r²SCAN run on CaScAu2Ga2 [#164] finished: volume = 20.1 Å³ per atom
TM run on CuGeAsSe [#160] finished: volume = 21.3 Å³ per atom
r²SCAN run on BaSb [#189] finished: volume = 43.7 Å³ per atom
PET-OMat-S+D3(BJ) (machine-learned potential) run on Ga3B2As5 [Imm2] finished: volume = 18.8 Å³ per atom
GGA-PBEsol run on La6Te4SO [#12] finished: volume = 28.1 Å³ per atom
DFT-LDA run on Ca2Co3Pt [#166] (remark: doubtful) finished: volume = 14.9 Å³ per atom
r²SCAN run on LuScIn4S8 [#12] finished: volume = 23.9 Å³ per atom
DFT-LDA run on LaO2 [#12] finished: volume = 14.7 Å³ per atom